ZnInGaO4 in R3m, Gd-on-In substitution (Gd_In), ordered structure, neutral charge state, defect concentration 1×10²⁰ cm⁻³ / PBEsol (partly with r2SCAN force constants) + T-matrix and Boltzmann transport (remark: the same calculation in r2SCAN missed its lab check; the real, disordered material conducts heat much less well) / mean phonon relaxation rate due to defect scattering at 0.5 THz: 0.0053 ns⁻¹ / mean phonon relaxation rate due to defect scattering at 1 THz: 0.093 ns⁻¹ / mean phonon relaxation rate due to defect scattering at 1.5 THz: 0.65 ns⁻¹ / mean phonon relaxation rate due to defect scattering at 2 THz: 16 ns⁻¹ / mean phonon relaxation rate due to defect scattering at 3 THz: 27 ns⁻¹ / mean phonon relaxation rate due to defect scattering at 4 THz: 33 ns⁻¹
wurtzite GaN in P63mc, interstitial Ta, charge +3, no free-carrier scattering, 1e20 defects/cm³ / PBEsol (partly with r2SCAN force constants) + T-matrix and Boltzmann transport (remark: the same calculation in r2SCAN missed its lab check on dopants that give free carriers; the defect's scattering is probably a little low; rough, as a distortion around the defect is nearly unstable) / mean phonon relaxation rate due to defect scattering at 1 THz: 320 ns⁻¹ / mean phonon relaxation rate due to defect scattering at 1.5 THz: 12 ns⁻¹ / mean phonon relaxation rate due to defect scattering at 2 THz: 15 ns⁻¹ / mean phonon relaxation rate due to defect scattering at 3 THz: 180 ns⁻¹ / mean phonon relaxation rate due to defect scattering at 4 THz: 160 ns⁻¹ / mean phonon relaxation rate due to defect scattering at 6 THz: 150 ns⁻¹
hexagonal InN, Y-on-In substitution (Y_In), neutral defects at 1e20 cm⁻³ / PBEsol (partly with r2SCAN force constants) + T-matrix and Boltzmann transport (remark: the same calculation in r2SCAN missed its lab check; the host's gap nearly or wholly closes in this functional) / mean phonon relaxation rate due to defect scattering at 0.5 THz: 0.021 ns⁻¹ / mean phonon relaxation rate due to defect scattering at 1 THz: 0.30 ns⁻¹ / mean phonon relaxation rate due to defect scattering at 1.5 THz: 1.4 ns⁻¹ / mean phonon relaxation rate due to defect scattering at 2 THz: 4.1 ns⁻¹ / mean phonon relaxation rate due to defect scattering at 3 THz: 6.3 ns⁻¹ / mean phonon relaxation rate due to defect scattering at 4 THz: 15 ns⁻¹
wurtzite ZnO, Ag-on-Zn substitution (Ag_Zn), q = -1, defect density 1×10²⁰ cm⁻³, without phonon-carrier scattering / PBEsol (partly with r2SCAN force constants) + T-matrix and Boltzmann transport (remark: the same calculation in r2SCAN missed its lab check on dopants that give free carriers; the defect's scattering is probably a little low; rough, as an atom is too loosely held to be harmonic) / mean phonon relaxation rate due to defect scattering at 1.5 THz: 23 ns⁻¹ / mean phonon relaxation rate due to defect scattering at 2 THz: 25 ns⁻¹ / mean phonon relaxation rate due to defect scattering at 3 THz: 63 ns⁻¹ / mean phonon relaxation rate due to defect scattering at 4 THz: 61 ns⁻¹
α-Al2O3, C in an interstitial position (C_i), q = -2, defect density 1×10²⁰ cm⁻³, without phonon-carrier scattering / r2SCAN + T-matrix and Boltzmann transport (remark: this method missed its lab check on dopants that give free carriers; the defect's scattering is probably a little low) / mean phonon relaxation rate due to defect scattering at 2 THz: 2.5 ns⁻¹ / mean phonon relaxation rate due to defect scattering at 3 THz: 22 ns⁻¹ / mean phonon relaxation rate due to defect scattering at 4 THz: 200 ns⁻¹ / mean phonon relaxation rate due to defect scattering at 6 THz: 210 ns⁻¹ / mean phonon relaxation rate due to defect scattering at 8 THz: 190 ns⁻¹ / mean phonon relaxation rate due to defect scattering at 12 THz: 210 ns⁻¹
β-Si3N4, Pb-on-Si substitution (Pb_Si), neutral defects at 1e20 cm⁻³ / HSE06 (partly with r2SCAN force constants) + T-matrix and Boltzmann transport (remark: the same calculation in r2SCAN missed its lab check; this method makes the pure crystal's conductivity far too high) / mean phonon relaxation rate due to defect scattering at 2 THz: 33 ns⁻¹ / mean phonon relaxation rate due to defect scattering at 3 THz: 650 ns⁻¹ / mean phonon relaxation rate due to defect scattering at 4 THz: 240 ns⁻¹ / mean phonon relaxation rate due to defect scattering at 6 THz: 110 ns⁻¹ / mean phonon relaxation rate due to defect scattering at 8 THz: 160 ns⁻¹ / mean phonon relaxation rate due to defect scattering at 12 THz: 140 ns⁻¹
3C-SiC in F-43m, Y on Si's site, neutral, 1 unpaired electron, 1e20 defects/cm³ / HSE06 (partly with r2SCAN force constants) + T-matrix and Boltzmann transport (remark: the same calculation in r2SCAN missed its lab check; leaves out scattering by the defect's spin or reorientation; from a small supercell, whose images affect the defect strongly) / mean phonon relaxation rate due to defect scattering at 2 THz: 1.9 ns⁻¹ / mean phonon relaxation rate due to defect scattering at 3 THz: 70 ns⁻¹ / mean phonon relaxation rate due to defect scattering at 4 THz: 290 ns⁻¹ / mean phonon relaxation rate due to defect scattering at 6 THz: 99 ns⁻¹ / mean phonon relaxation rate due to defect scattering at 8 THz: 110 ns⁻¹ / mean phonon relaxation rate due to defect scattering at 12 THz: 81 ns⁻¹
zincblende AlAs in F-43m, Cr-on-Al substitution (Cr_Al), q = -1, S = 4/2, without phonon–carrier scattering, n_def = 1×10²⁰ cm⁻³ / r2SCAN + T-matrix and Boltzmann transport (remark: this method missed its lab check on dopants that give free carriers; the defect's scattering is probably a little low; leaves out scattering by the defect's spin or reorientation) / mean phonon relaxation rate due to defect scattering at 0.5 THz: 0.40 ns⁻¹ / mean phonon relaxation rate due to defect scattering at 1 THz: 14 ns⁻¹ / mean phonon relaxation rate due to defect scattering at 1.5 THz: 210 ns⁻¹ / mean phonon relaxation rate due to defect scattering at 2 THz: 200 ns⁻¹ / mean phonon relaxation rate due to defect scattering at 3 THz: 84 ns⁻¹ / mean phonon relaxation rate due to defect scattering at 4 THz: 71 ns⁻¹
zincblende BP, Mo in an interstitial position (Mo_i), neutral defects at 1e20 cm⁻³ / r2SCAN + T-matrix and Boltzmann transport (remark: this method missed its lab check; rough, as an atom is too loosely held to be harmonic) / mean phonon relaxation rate due to defect scattering at 1.5 THz: 13 ns⁻¹ / mean phonon relaxation rate due to defect scattering at 2 THz: 230 ns⁻¹ / mean phonon relaxation rate due to defect scattering at 3 THz: 300 ns⁻¹ / mean phonon relaxation rate due to defect scattering at 4 THz: 110 ns⁻¹ / mean phonon relaxation rate due to defect scattering at 6 THz: 290 ns⁻¹ / mean phonon relaxation rate due to defect scattering at 8 THz: 200 ns⁻¹
wurtzite AlN in P6_3mc, Co-on-Al substitution (Co_Al), q = +2, defect density 1×10²⁰ cm⁻³, without phonon-carrier scattering / r2SCAN + T-matrix and Boltzmann transport (remark: this method missed its lab check on dopants that give free carriers; the defect's scattering is probably a little low) / mean phonon relaxation rate due to defect scattering at 2 THz: 0.32 ns⁻¹ / mean phonon relaxation rate due to defect scattering at 3 THz: 2.0 ns⁻¹ / mean phonon relaxation rate due to defect scattering at 4 THz: 8.7 ns⁻¹ / mean phonon relaxation rate due to defect scattering at 6 THz: 130 ns⁻¹ / mean phonon relaxation rate due to defect scattering at 8 THz: 100 ns⁻¹ / mean phonon relaxation rate due to defect scattering at 12 THz: 150 ns⁻¹
β-Ga2O3 in C2/m, Na-on-Ga substitution (Na_Ga), octahedral Ga site, neutral charge state, defect concentration 1 × 10²⁰ cm⁻³ / r2SCAN + T-matrix and Boltzmann transport (remark: this method missed its lab check; rough, as an atom is too loosely held to be harmonic) / mean phonon relaxation rate due to defect scattering at 1.5 THz: 33 ns⁻¹ / mean phonon relaxation rate due to defect scattering at 2 THz: 36 ns⁻¹ / mean phonon relaxation rate due to defect scattering at 3 THz: 99 ns⁻¹ / mean phonon relaxation rate due to defect scattering at 4 THz: 120 ns⁻¹ / mean phonon relaxation rate due to defect scattering at 6 THz: 130 ns⁻¹
monoclinic ZrO2 in P21/c, H on O's site, threefold O site, charge +1, no free-carrier scattering, 1e20 defects/cm³ / HSE06 (partly with r2SCAN force constants) + T-matrix and Boltzmann transport (remark: the same calculation in r2SCAN missed its lab check on dopants that give free carriers; the defect's scattering is probably a little low; the host's anharmonic force constants fit less well than usual) / mean phonon relaxation rate due to defect scattering at 1.5 THz: 0.59 ns⁻¹ / mean phonon relaxation rate due to defect scattering at 2 THz: 1.9 ns⁻¹ / mean phonon relaxation rate due to defect scattering at 3 THz: 14 ns⁻¹ / mean phonon relaxation rate due to defect scattering at 4 THz: 40 ns⁻¹ / mean phonon relaxation rate due to defect scattering at 6 THz: 51 ns⁻¹
ZB InAs, Al in an interstitial position (Al_i), q = +3, defect density 1×10²⁰ cm⁻³, without phonon-carrier scattering / HSE06 (partly with r2SCAN force constants) + T-matrix and Boltzmann transport (remark: the same calculation in r2SCAN missed its lab check on dopants that give free carriers; the defect's scattering is probably a little low) / mean phonon relaxation rate due to defect scattering at 0.5 THz: 0.036 ns⁻¹ / mean phonon relaxation rate due to defect scattering at 1 THz: 2.7 ns⁻¹ / mean phonon relaxation rate due to defect scattering at 1.5 THz: 77 ns⁻¹ / mean phonon relaxation rate due to defect scattering at 2 THz: 66 ns⁻¹
zinc-blende GaSb in F-43m, Y on Ga's site, neutral, Y relaxed off the site, like an interstitial beside a vacancy, 1e20 defects/cm³ / PBEsol (partly with r2SCAN force constants) + T-matrix and Boltzmann transport (remark: the same calculation in r2SCAN missed its lab check; from a small supercell, whose images affect the defect strongly; the host's gap nearly or wholly closes in this functional) / mean phonon relaxation rate due to defect scattering at 0.5 THz: 0.47 ns⁻¹ / mean phonon relaxation rate due to defect scattering at 1 THz: 51 ns⁻¹ / mean phonon relaxation rate due to defect scattering at 1.5 THz: 86 ns⁻¹ / mean phonon relaxation rate due to defect scattering at 2 THz: 130 ns⁻¹ / mean phonon relaxation rate due to defect scattering at 3 THz: 180 ns⁻¹